Computed values

single Cu adatom on fcc Co(111); RPBE; distance to the nearest Co atom (at its lowest site) 2.43 Å; height above the clean surface's outermost atom (at its lowest site) 1.94 Å; Bader charge (at its lowest site) 0.01 e; magnitude of its Hirshfeld spin moment (at its lowest site) 0.08 μB; energy in the hcp hollow less that in the fcc hollow -0.025 eV
zinc blende GaN with Ca on 8.33% of the cation sites and Si on 8.33% of the cation sites, stress-free, one quasi-random Ga40Ca4Si4N48 cell; LDA (remark: not checked against measurements); energy relative to the wurtzite phase -6.6 meV per formula unit
InGaZnO4 (amorphous, low density, 5.24 g/cm³), H atom (neighbours Ga at 1.64 Å (which has 3 O), Ga at 1.84 Å (3 O); nearest O at 2.67 and 2.81 Å) at an O vacancy holding one H (charge -1; as H on metal; the missing O was bonded to 2 Ga and 1 Zn; nearest metals Ga at 1.8 Å, Ga at 1.9 Å, Zn at 2.4 Å, Zn at 3.1 Å and Zn at 3.3 Å); HSE06 on r2SCAN geometries (remark: such values missed their lab check, which had only other elements; a learned potential made the glass; metals trap two of the electrons, and in HSE06 such forms are almost never as stable as charge +1); quadrupole coupling C_Q of ²H 0.063 MHz; field-gradient asymmetry η 0.39
freestanding (0001)-oriented film of wurtzite GaN (P63mc, 10 cation layers thick), 2×2 cell, with 3 × (OH⁻ added on the positive face and H⁺ added on the negative face) per 35 Å² cell; r2SCAN+rVV10 (remark: not checked against measurements); mean bond length in cation layer 7 (counted from the polarization's positive face) 1.948 Å; mean bond length in cation layer 8 (counted from the polarization's positive face) 1.948 Å; mean bond length in cation layer 9 (counted from the polarization's positive face) 1.949 Å; mean bond length in cation layer 10 (counted from the polarization's positive face) 1.937 Å
Rh(111) (clean surface), C atom (bonded to 3 F and C; C-F 1.34 to 1.35 Å, C-C 1.51 Å) of intact adsorbed hexafluoroacetylacetone (enol), coverage 1.01 per nm²; r2SCAN ΔSCF on r2SCAN+rVV10 geometries (remark: not checked against measurements); core-level C 1s binding-energy shift (relative to C bonded to 3 F and C in gaseous Hhfac, 1.34, 1.34, 1.34 and 1.52 Å from its heavy neighbours, after adding the adsorbate-free surface's work function) -2.38 eV; initial-state part of the C 1s shift (relative to C bonded to 3 F and C in gaseous Hhfac, 1.34, 1.34, 1.34 and 1.52 Å from its heavy neighbours, after adding the adsorbate-free surface's work function) -0.10 eV; final-state (screening) part of the C 1s shift (relative to C bonded to 3 F and C in gaseous Hhfac, 1.34, 1.34, 1.34 and 1.52 Å from its heavy neighbours, after adding the adsorbate-free surface's work function) -2.28 eV
intralayer Se interstitial in free-standing monolayer 2H-MoSe2; rev-vdW-DF2 (remark: the same atoms are lower as another defect; not checked against measurements); binding energy of the free neutral atom to the sheet (positive if bound) -2.47 eV
reaction of GeCl3–OGeH3 (model compound for GeO2) with HF and the H3O⁺ ion that cleaves the Ge–O linkage in water, 3 further explicit waters, etchant at 1 mol/L, its parts already together, associative path; PBE0-D3(BJ)/SMD//B3LYP-D4 (remark: this method missed its lab check); Gibbs energy of the reactant complex relative to the separated reactants (25 °C) 33.6 kJ/mol; Gibbs energy of the first transition state relative to the separated reactants (Ge-F forms and H transfer, 25 °C) 53.3 kJ/mol; Gibbs energy of the first intermediate relative to the separated reactants (adduct, 25 °C) 40.3 kJ/mol; Gibbs energy of the second intermediate relative to the separated reactants (adduct, 25 °C) 37.5 kJ/mol; Gibbs energy of the third transition state relative to the separated reactants (Ge-O forms and H transfer, 25 °C) 49.2 kJ/mol; Gibbs energy of the third intermediate relative to the separated reactants (adduct, 25 °C) 45.0 kJ/mol
an isolated pair of neutral Mn and Ru atoms, lowest electronic state found, relative to the separate atoms; scalar-relativistic r2SCAN (remark: not checked against measurements); interaction energy (2 Å apart) -1.638 eV
electron-impact cracking of MoF(OH) gas to MoF⁺ + OH + 2e⁻; PBE0-D3(BJ)//ωB97X-D3(BJ) (remark: not checked against measurements); thermochemical threshold energy at 0 K 12.12 eV
Sc-substituted wurtzite GaN (66.7% cation-site substitution), stress-free, one quasi-random Sc32Ga16N48 cell; r2SCAN+rVV10; mean Born effective charge of Sc (perpendicular to c) 3.14 e; mean Born effective charge of Sc (along c) 3.64 e; mean Born effective charge of Ga (perpendicular to c) 2.84 e; mean Born effective charge of Ga (along c) 3.17 e; mean Born effective charge of N (perpendicular to c) -3.04 e; mean Born effective charge of N (along c) -3.48 e
protonolysis reaction WCl6 + CH3CH(CH3)OH → W(CH3CH(CH3)O)Cl5 + HCl in the gas phase; PBE0-D3(BJ)//ωB97X-D3(BJ) (remark: the same calculation in ωB97M-V missed its lab check on transition metals' reaction enthalpies); reaction enthalpy at 298 K -62.9 kJ/mol
c-In2O3, substitutional Zr impurity at the In site (ZrIn), C2-symmetric In site, charge +1, no free-carrier scattering, 1e20 defects/cm³; r2SCAN + T-matrix and Boltzmann transport (remark: this method missed its lab check on dopants that give free carriers); lattice thermal conductivity at 300 K (with only the defect's mass change) 13.4 W/(m K)
bare W(110) slab, reaction SiMe3(NHSiMe3) → C6H18NSi2* + H* (by C-H scission; SiMe3(NHSiMe3) = hexamethyldisilazane), 1.13 nm² cell; optB88-vdW//r2SCAN+rVV10 (remark: not checked against measurements); reaction energy (from the separated reactants to the adsorbed products) -1.96 eV
aqueous reaction Si(OCH3)3(CH2OC(O)(CH2CH2CH3)) + H2O → Si(OH)(OCH3)2(CH2OC(O)(CH2CH2CH3)) + CH3OH, undissociated molecules at 1 mol/L in pure water, no explicit solvent; DLPNO-CCSD(T)/CBS//B3LYP-D4 plus ωB97M-V/SMD solvation (remark: checked against only a few measurements); Gibbs energy of reaction at 25 °C -12.3 kJ/mol
a-GaZnO (Ga:Zn = 1:5), O atom (bonded to 1 Ga and 2 Zn; 3.83 Å from the defect) at an O vacancy (charge 0; the missing O was bonded to 4 Zn; nearest metals Zn at 1.6 Å, Zn at 1.7 Å, Zn at 1.7 Å, Zn at 1.9 Å and Zn at 3.7 Å); r²SCAN (remark: not checked against measurements; a learned potential made the glass; with the core hole its sign may differ); initial-state O 1s binding-energy shift (relative to its element's mean in the defect-free film) -0.24 eV; initial-state O 1s binding-energy shift (relative to the same atom without the defect) -0.04 eV
amorphous Ta2O5 with 4.7 OH per nm², reaction O-H* + TaCl5 → O-TaCl4* + HCl (first ligand exchange), 1.27 nm² cell; RPBE//r2SCAN+rVV10 (remark: not checked against measurements; one patch of a glass that a learned potential made; other bonds change too); adsorption energy before reaction (negative if bound) -1.17 eV; reaction energy (from the separated reactants to the separated products) -0.85 eV; reaction energy (from the separated reactants to the adsorbed products, before desorption) -0.85 eV; desorption energy of the gaseous product 0.00 eV
gas-phase dissociative electron attachment e⁻ + YCl2(NEtMe) → YCl(NEtMe)⁻ + Cl; PBE0-D3(BJ)//ωB97X-D3(BJ) (remark: not checked against measurements); thermochemical threshold energy at 0 K 4.42 eV
hydroxylated monoclinic ZrO2 (-111) surface with a bridging OH density of 4.5 nm⁻², reaction C6H11* + H2O → C6H12O + H* at a full inhibitor layer of 3-hexyne (bound by hexyne + H* → C6H11*; 3.0 per nm²), 1.33 nm² cell; ωB97M-V//r2SCAN+rVV10 (remark: r2SCAN+rVV10 missed its lab check on layers' densities and losses); reaction energy (from the separated reactants to the adsorbed products) -0.24 eV; reaction energy (from the separated reactants to the separated products) 0.68 eV; desorption energy of the gaseous product 0.92 eV
decomposition of surface-bound MoF6 to surface-bound MoF5 and F on Mo(110) with 5.3 coadsorbed NH per nm², 1.12 nm² cell; harmonic transition-state theory on RPBE//rev-vdW-DF2 (remark: the layer rearranges into a higher form than its reference, and a lower one may exist; any barrier to entering the layer is left out; DFT didn't follow the whole path; the saddle is mainly another motion than the bond's breaking; may be too fast, as any rise to the separated fragments isn't counted); log10 of the reaction probability per collision from the gas (300 °C, if the layer doesn't block it) 0.0
wurtzite AlN with Ca on 16.7% of the cation sites and Hf on 16.7% of the cation sites, (0001) film at +2% biaxial strain, one quasi-random Al32Ca8Hf8N48 cell; r2SCAN+rVV10 (remark: not checked against measurements); longitudinal sound speed along c at open circuit 7.09 km/s
splitting of chemisorbed SiH2F into adsorbed SiHF and a hydrogen adatom on Si-terminated CoSi2(111); harmonic transition-state theory on RPBE//rev-vdW-DF2; log10 of the forward rate constant in s⁻¹ (200 °C) 10.9; log10 of the forward rate constant in s⁻¹ (300 °C) 11.1; log10 of the forward rate constant in s⁻¹ (400 °C) 11.3; log10 of the backward rate constant in s⁻¹ (300 °C, per site at unit coverages) 7.9
isolated neutral Cr–Nb diatomic system, lowest electronic state found, head-on collision, by centre-of-mass energy; scalar-relativistic CCSD(T) (remark: not checked against measurements; less sure, as one determinant describes the pair poorly); distance of closest approach (at 1 eV) 1.523 Å; distance of closest approach (at 3 eV) 1.465 Å; distance of closest approach (at 10 eV) 1.353 Å
isolated neutral Tc–Hf diatomic system, lowest electronic state found, spin-unrestricted; scalar-relativistic r2SCAN; net number of unpaired spins (0.35 Å apart) 1; net number of unpaired spins (0.4 Å apart) 3; net number of unpaired spins (0.45 Å apart) 1; net number of unpaired spins (0.5 Å apart) 1; net number of unpaired spins (0.6 Å apart) 1; net number of unpaired spins (0.7 Å apart) 1
Ru(0001) (clean surface), Sn atom (in C6H18N3Sn; bonded to 3 N, and to Ru of the surface) of reacted Sn(NMe2)4 (split into C6H18N3Sn (on Ru) and C2H6N (on Ru)), coverage 0.99 per nm²; r2SCAN+rVV10 (remark: other products may be lower); shortest bond length Sn-N 2.06 Å; longest bond length Sn-N 2.19 Å; bond length Sn-Ru (to the surface) 2.56 Å; height above the adsorbate-free surface's top heavy atom 2.3 Å
gaseous SiF3(OPh)⁻, doublet, anion of: trifluoro(phenoxy)silane; ωB97X-D3(BJ) (remark: the ion is at best metastable); highest Hirshfeld spin population on one F atom 0.11; Hirshfeld spin population on the phenoxo ligand 0.19
wurtzite AlN with In on 8.33% of the cation sites, (0001) film at +2% biaxial strain, one quasi-random Al44In4N48 cell, uniform polarization reversal through the layered hexagonal structure; PBEsol (remark: the same calculation in r2SCAN+rVV10 missed its lab check; real films switch at far lower fields); intrinsic coercive field from the path's steepest slope (forward) 28.3 MV/cm; intrinsic coercive field from the path's steepest slope (backward) 28.3 MV/cm
AlH(CH3)2 on the Al-terminated (100) surface of RuAl; RPBE//rev-vdW-DF2 (remark: the same calculation in rev-vdW-DF2 missed its lab check on binding energies); harmonic free energy of adsorption at 10 Pa (200 °C) 0.16 eV; harmonic free energy of adsorption at 10 Pa (300 °C) 0.45 eV; harmonic free energy of adsorption at 10 Pa (400 °C) 0.74 eV
wurtzite Al0.67Sc0.33N with substitutional Zn (2.08% of cations) and substitutional O (2.08% of anions), stress-free, one quasi-random Al31Sc16ZnN47O cell; LDA (remark: not checked against measurements); lattice constant a 3.252 Å; lattice constant c 4.896 Å
amorphous SiO2 surface with F at an areal density of 4.1 atoms/nm², C atom (bonded to H and 2 C; one of 3 alike) of intact adsorbed pyridine, coverage 0.69 per nm²; r2SCAN ΔSCF on r2SCAN+rVV10 geometries (remark: its lab check passed, but had no case like this; one small patch, and a learned potential made the glass; the surface is metastable, as it has a lower form); core-level C 1s binding energy (from the vacuum level of the adsorbate-free surface, calibrated to one measured line) 291.64 eV
isolated neutral Ti–Tl diatomic system, lowest electronic state found, head-on collision, by centre-of-mass energy; scalar-relativistic PBE0 (remark: not checked against measurements); distance of closest approach (at 300 eV) 0.885 Å; distance of closest approach (at 1000 eV) 0.649 Å; distance of closest approach (at 3000 eV) 0.4615 Å
diamond cubic Si, pair made of a Si vacancy and a Si vacancy (VSi–VSi), charge -1, spin 1/2, about Cs symmetry, nucleus: Si with 4 Si at 2.36 to 2.37 Å, 3.9 Å from the atom with the most spin, mean of 2 alike; PBEsol on HSE06 geometries (remark: the ground state is unsure; may not be the lowest state of this charge; another electronic state than HSE06's; may be spin-contaminated; not the lowest state that a search found; the isotropic part lacks core polarization); isotropic ²⁹Si hyperfine coupling a -0.62 MHz; axial ²⁹Si hyperfine coupling b (A∥ = a + 2b) -0.19 MHz
a-InZnO (In:Zn = 1:3), O atom (bonded to 1 In and 3 Zn; 3.28 Å from the defect) (the higher in coupling of 2 such) at an O vacancy holding one H (charge -1; as H on metal; the missing O was bonded to 4 Zn; nearest metals Zn at 1.3 Å, Zn at 1.7 Å, Zn at 1.7 Å, Zn at 2.8 Å and In at 3.3 Å); HSE06 on r2SCAN geometries (remark: such values missed their lab check; a learned potential made the glass; it may ionize in a larger cell; metals trap two of the electrons, and in HSE06 such forms are almost never as stable as charge +1; includes a lasting rearrangement of the glass); quadrupole coupling C_Q of ¹⁷O -2.67 MHz